{"compound": "CdPbO2", "space_group": "P4/mmm", "system": "on the lattice of CdHgO2", "method": "PBE", "average nearest-neighbor distance ⟨dNN⟩ [angstrom]": 2.420, "average distance from the Pb site to its 6 nearest neighbors [angstrom]": 2.425}
{"compound": "AuCuSn2", "space_group": "P-3m1", "system": "+3% biaxial strain in the (10-10) plane, other dimensions held", "method": "PBEsol", "average nearest-neighbor distance ⟨dNN⟩ [angstrom]": 2.730, "minimum first-shell coordination distance d_min of Sn [angstrom]": 2.765, "longest center-to-vertex distance in the Sn coordination polyhedron [angstrom]": 2.879}
{"compound": "ordered CdS₀.₅Se₀.₅", "system": "sheet", "method": "PBE", "average nearest-neighbor distance ⟨dNN⟩ [angstrom]": 2.705, "thickness t measured between outermost atomic centres [angstrom]": 3.152, "lattice constant a [angstrom]": 3.860, "average distance from the Cd site to its 3 nearest neighbors [angstrom]": 2.742}
{"compound": "GaGe", "space_group": "P6₃/mmc, #194", "system": "same cell size and shape as SnGe", "method": "PBE", "average nearest-neighbor distance ⟨dNN⟩ [angstrom]": 2.930, "average distance from the Ga site to its 6 nearest neighbors [angstrom]": 2.930}
{"compound": "RbMgBi", "space_group": "P4/nmm, #129", "system": "same cell size and shape as KMgBi", "method": "r2SCAN", "average nearest-neighbor distance ⟨dNN⟩ [angstrom]": 3.212, "average distance from the Rb site to its 9 nearest neighbors [angstrom]": 3.778}
{"compound": "rhombohedral graphite (C)", "space_group": "R-3m", "system": "+2% biaxial strain in the (0001) plane, other dimensions held", "method": "r2SCAN+rVV10", "average nearest-neighbor distance ⟨dNN⟩ [angstrom]": 1.447, "minimum first-shell coordination distance d_min of C [angstrom]": 1.447, "longest center-to-vertex distance in the C coordination polyhedron [angstrom]": 1.447}
{"compound": "ScSb₃Se₄Te₂", "system": "sheet", "method": "PBEsol", "average nearest-neighbor distance ⟨dNN⟩ [angstrom]": 2.779, "thickness t measured between outermost atomic centres [angstrom]": 6.956, "lattice constant a [angstrom]": 4.035, "lattice constant b [angstrom]": 7.068, "average distance from the Sc site to its 6 nearest neighbors [angstrom]": 2.829}
{"compound": "Ag₃Sn₄", "space_group": "I4/mmm, #139", "system": "same cell size and shape as Ag₃In₄", "method": "r2SCAN", "average nearest-neighbor distance ⟨dNN⟩ [angstrom]": 2.993, "d_avg (Sn site to first-shell neighbours) [angstrom]": 3.283}